DFT results

Compound  Space group  Theory  Remark  Magnetic moment [μB per atom]
RbSrTaO4  P4/nmm  r2SCAN  -  0.0
MgV₃O₄  C2/m  r²SCAN+U  -  0.0
Ag₂CuMnO₄  P2/m  PBE  -  0.0
CaMnC  P4/nmm  r2SCAN  -  0.0
cubic strontium zirconium oxide  Pm-3m  HSE06  -  0.0
KCoMn₂O₆  Cm  r²SCAN+U  the magnetic order is undecided  0.6
gamma-copper monobromide  F-43m  r²SCAN+D3  -  0.0
Li5ReN4  Pmmn  r2SCAN  -  0.0
FrMn₂As₂  I4/mmm  r2SCAN  -  0.0
VMn₄CoGa₂  R3m  r2SCAN  -  0.4
LiCrV₂O₄  P2/c  r²SCAN+U  -  0.0
TlGdAgTe₄  P4/nmm  r²SCAN+rVV10  -  0.0
Li₂MnVO₄  Imma  r²SCAN+U  -  0.0
MoOF₂  P2/m  r²SCAN+U  -  0.0
Ra2CrF6  I4/mmm  r²SCAN+U  the magnetic order is undecided  0.4
NiAlSi  F-43m  r2SCAN  -  0.0